GFN1-xTB (tight binding) predicts that TiPt3S6Se2 (P3m1, no. 156) has a mean atomic volume of 17 Å^3/atom.
GGA-PBE gives Ca2SbTaO6 (I4/m, no. 87) a crystal density of 5.696 g/cc, a nearest-neighbor distance averaged over all atoms of 2.119 Å, a cell parameter a of 5.777 Å, a c-axis length of 8.365 Å and a ⟨d_NN⟩ (Sb site, 6-fold coordination) of 2.262 Å.
PET-OMAD-S (machine-learned potential) gives B1 HfN (remark: without LO-TO splitting) a top zone-centre optical mode of 520 1/cm.
GGA-PBE gives In2GaAlSe6 (P-6m2, no. 187) (remark: doubtful) a Voigt–Reuss–Hill shear modulus of 18.91 GPa, a Hill-averaged Young's modulus of 51.07 GPa, a c11 of 78.27 GPa, a c12 of 59.79 GPa, a c13 of 32.02 GPa and a c33 of 106.9 GPa.
PBE0 gives Bi3InS3Se3 (R3m, no. 160) (-1% biaxial strain in the (001) plane) a calculated band gap of 1.6 eV.
GGA-PBEsol gives Ta3Nb3C2N4 (Cm, no. 8) a density of electronic states g(E) within roughly 0.4 eV on either side of the Fermi level of 0.335 states/eV per atom.
DFT-LDA predicts that Sn2SSe (R-3m, no. 166) has a mean atomic volume of 24 Å^3/atom.
PET-OMAD-S (machine-learned potential) gives Sc6SnB2Sb (P4/mmm) (remark: without LO-TO splitting) a top zone-centre optical mode of 566 1/cm.
HSE predicts that an ultrathin sheet of CdGeBr6 has a calculated lowest direct bandgap of 2.723 eV.
GGA-PBEsol predicts that In3Al2NP4 (R3m, no. 160) has a mean atomic volume of 21 Å^3/atom.
GGA-PBEsol gives InAuSb2 (P3m1) a mean atomic volume of 31 Å^3/atom.
r2SCAN+D3(BJ) predicts that SrBaTi2O6 (P4/mmm) (+2% biaxial strain in the (001) plane) (remark: doubtful) has a hole effective mass m_h* harmonically averaged over directions of 1.210 m_e.